Simulation summary

Compound & System & Functional & Remark & Harmonic O–H bond-stretching wavenumber [cm-1] & r(O–H) [Å] & Bader charge of H [e] \\
\hline
interstitial hydrogen in amorphous InGaZnO4 quenched at 3 K/ps & charge +1 (hydroxyl), O–Ga bond length 1.89 Å, O–Zn 2.03 and 2.13 Å, H to next O 1.54 Å & DFT-r2SCAN & a learned potential made the glass; this method's wavenumbers just missed their lab check & 2668 & 1.018 & 0.61 \\